Calculated properties

Q: What does r2SCAN give for an ordered alloy with N on 1 of 16 C sites in C in Fd-3m (neutral C15N cell of symmetry R3m, in shear on (111) along [11-2], other stresses relaxed) (remark: not checked against measurements; the pure host may fail in another way; the cell distorts with no load, and only one orientation of that was followed; earlier instabilities weren't tested)?
A: The solute-induced relative change in the ideal shear strength (ISS) of the host is -64.6 %.